We ran r²SCAN on an O vacancy with added OH near the interface of nitrided SiO2 on the polar faces of 4H-SiC (d = 0.9 Å into nitrided a-SiO2, interface 1 (4H-SiC Si face, (0001))) (remark: one site in one model; shallow levels aren't counted; a lower structure may be missing) and found that its stable charge state q for all Fermi levels in the 4H-SiC gap is 1 e.